Simulation summary

a free-standing HfO₂ slab (parent phase: tetragonal P42/nmc, orientation: (101), cation layers: 6) (indexed on a 3.6 × 3.6 × 5.2 Å cell, with 2 H2O taken up on each face, doped with 1 Si for Hf per 45 Å² cell, dopants in the outermost cation layer at the face with the lower vacuum level before doping) was studied in one-shot HSE06 on r²SCAN+rVV10 orbitals and geometries (remark: not checked against measurements; includes the doped film's leaving its phase), where its silicon doping energy ΔE for film + SiO2 (α-cristobalite) → doped film + HfO₂ (monoclinic) equals 0.194 eV per Si.
Within PBEsol on r²SCAN+rVV10 geometries, a free-standing (111) film of 6 cation layers cut from polar orthorhombic (Pca21) Hf0.5Zr0.5O2 (polar axis c, Hf and Zr in alternate planes, 1×2 cell, with 2 × (OH⁻ added on the positive face and H⁺ added on the negative face), doped with 1 Si for Hf per 91 Å² cell, dopants in the outermost cation layer at the polarization's positive face) (remark: not checked against measurements; includes a lasting rearrangement of the host) is found to have a silicon doping energy ΔE for film + SiO2 (α-cristobalite) → doped film + HfO₂ (monoclinic) of 0.554 eV per Si.